Calculated properties

DFT-r2SCAN predicts that intermetallic Y5Rh4Ir (P4/mmm) (remark: metallic, and in good metals electrons carry most of the heat) has a bulk over shear modulus of 3.66, a longitudinal sound speed of 4.34 km/s, a transverse sound speed of 1.94 km/s, a mean sound speed of 2.19 km/s, a Debye temperature of 241 K and a minimum lattice thermal conductivity of 0.62 W/(m K).
DFT-r2SCAN gives intermetallic RhAg4Zn5 (P4/mmm) a colour CIELAB (L*) of 87, a colour CIELAB (a*) of 3, a colour CIELAB (b*) of 13 and a colour CIELAB (C*) of 13.